DFT results

At the DFT-PBEsol level, Mo6LaSe6S2 (R-3) shows a shear modulus of 44 GPa and a Young's modulus of 113 GPa. According to DFT-HSE06, triclinic gadolinium pyrosilicate has a calculated least direct gap of 6.50 eV.